Computed values

Formula	Space group	Case	Theory	Result
(010)-oriented Ag3MnF7 surface	Cm, #8	10.6 Å film	GGA-PBEsol	net magnetic moment μ 0.27 Bohr magnetons per atom
Cu7Zn2	P-62m	(10-10) surface, 18.0 Å film	r²SCAN	specific surface energy 1.46 J/m2